r2SCAN+U run on LiInMo3O8 in P3m1, no. 156 finished: quadrupole coupling of ⁷Li = 0.154 MHz
r2SCAN+U run on LiCuO in I4/mmm finished: quadrupole coupling of ⁷Li = 0.241 MHz